{"formula": "CoAl₅Te₃O₁₈", "sg": "#150", "xc": "DFT (r2SCAN)", "E_form [eV per atom]": -2.1}
{"formula": "Fe₃Rh₂", "sg": "#166", "xc": "DFT (r2SCAN)", "E_form [eV per atom]": -0.2}
{"formula": "Bi₅Te₄", "sg": "#164", "xc": "optB86b-vdW", "E_form [eV per atom]": -0.1}
{"formula": "Mg₂FeAl₃O₈", "sg": "#44", "xc": "r²SCAN+U", "E_form [eV per atom]": -3.0}
{"formula": "NiBeSi", "sg": "Pnma", "xc": "DFT-PBEsol", "E_form [eV per atom]": -0.4}
{"formula": "Sn₂OIF", "sg": "#37", "xc": "DFT (r2SCAN)", "E_form [eV per atom]": -1.4}
{"formula": "Nb₅As₄", "sg": "#87", "xc": "DFT (r2SCAN)", "E_form [eV per atom]": -0.7}
{"formula": "In3Ga3TeSe5Cl6", "sg": "P-1", "xc": "hybrid DFT (HSE06)", "E_form [eV per atom]": -0.9}
{"formula": "corundum-type Mg₄Ta₂O₉", "xc": "DFT (r2SCAN)", "E_form [eV per atom]": -3.1}
{"formula": "TiTaO₃N", "sg": "#19", "xc": "r²SCANh", "E_form [eV per atom]": -2.7}
{"formula": "Cs₂CuCdInS₄", "sg": "#9", "xc": "DFT (r2SCAN)", "E_form [eV per atom]": -1.0}
{"formula": "CoBe2Al4", "sg": "Cmcm", "xc": "DFT (r2SCAN)", "E_form [eV per atom]": -0.2}